DFT results

Cu2Ca2Sr in P4/mbm, tetragonal, Y_Sr defect, 1/6 substitution
functional: rev-vdW-DF2
density of states within about 0.4 eV of the Fermi energy: 0.703 states/eV per atom

(101)-oriented actinium oxybromide surface in P4/nmm, tetragonal, film 11.1 angstroms in thickness
functional: GGA-PBEsol
calculated bandgap: 3.09 eV

GaTi2N MAX phase, Pb_Ti defect, 1/16 substitution
functional: MACE-MPA-0 (machine-learned potential)
substitution energy: 4.32 eV

In2CuAuTe4 in I-4, tetragonal, Pt_Au defect, 1/5 substitution
functional: r²SCAN
lattice parameter along the a axis: 6.316 Å
lattice parameter c: 12.65 Å
mean distance between the dopant and its 4 nearest neighbours: 2.616 Å
change in cell volume per atom: -0.684 %

Ti6InBi in Amm2, neutral Ti vacancy (site 4 of 4), 32-atom cell
functional: GGA-PBEsol
remark: doubtful: the average over energy may be far from the value at the Fermi level itself, and can even change the other way
density of states within about 0.4 eV of the Fermi energy: 1.271 states/eV per atom

(110)-oriented rutile molybdenum dioxide surface in P42/mnm, tetragonal, film 6.9 angstroms in thickness
functional: r²SCAN
work function: 5.80 eV
experiment: MoO2 (P21/c): work function 5.9 eV (photoemission spectroscopy)

orthorhombic perovskite strontium zirconate in Pnma, orthorhombic, Mo_Zr defect, Mo doping level: 25%
functional: r²SCAN
lattice parameter along the a axis: 5.768 Å
lattice parameter b: 8.215 Å
lattice parameter c: 5.742 Å
mean distance between the dopant and its 6 nearest neighbours: 2.039 Å
change in cell volume per atom: -2.016 %

(0001)-oriented ErH3O3 surface in P63/m, hexagonal, film 7.0 angstroms in thickness
functional: optPBE-vdW
remark: not the ground state
highest spin moment of any atom: 2.879 Bohr magnetons

AlWNbC in P-3m1, trigonal, Ge_Al defect, 1/8 substitution
functional: r²SCAN-L
density of states within about 0.4 eV of the Fermi energy: 0.454 states/eV per atom

AuAs2F12 in P-1, triclinic, O_F defect (site 5 of 6), 1/24 substitution
functional: rVV10
density of states within about 0.4 eV of the Fermi energy: 0.105 states/eV per atom

(001)-oriented B19 IrW surface in Pmma, orthorhombic, film 19.2 angstroms in thickness
functional: LDA
density of states within about 0.2 eV of the Fermi energy: 0.737 states/eV per atom

Pd7In, (100) film, about 8 Å thick, with Cd for the outermost In
functional: HSE
calculated bandgap: 0.00 eV

SnBa2SiS6 in C2, monoclinic
functional: mBJ
hole eff. mass (directional harmonic avg.): 1.758 m_e
optical transition energy (median): 7.197 eV

HgZnMg3STe4 in Cm, monoclinic
functional: r²SCAN
remark: doubtful: the cell and its end members may not have kept one structure
mixing enthalpy with respect to R3m Mg3Zn2STe4 and R3m Mg3Hg2STe4: -3.603 meV/atom

Mg3Ir2CuIn3 in P-62m, (10-10) surface, 19.8 Å film
functional: r²SCAN
remark: doubtful
density of states within about 0.2 eV of the Fermi energy: 0.385 states/eV per atom

Ru2CoNi in R-3m
functional: GGA-PBEsol
elastic constant C12: 193.0 GPa
elastic constant C13: 136.9 GPa
elastic constant C33: 535.9 GPa
elastic constant C44: 145.7 GPa
highest spin moment of any atom: 1.082 Bohr magnetons
ν_H: 0.262